PBEsol on HSE06 geometries gives Cl on C's site next to interstitial O in 4H-SiC (space group P63mc) (4H polytype, charge 0, spin 1/2, on the quasi-cubic site of C, about Cs symmetry, nucleus: C with 4 Si at 1.87 to 1.89 Å, 4.34 Å from the atom with the most spin, mean of 2 alike) a ¹³C Fermi contact term a of 34.1 MHz, a dipolar part of the ¹³C hyperfine interaction, (A∥ − A_iso)/2 of 0.94 MHz and a N↑ − N↓ in the atom's Voronoi cell of 0.014 electrons.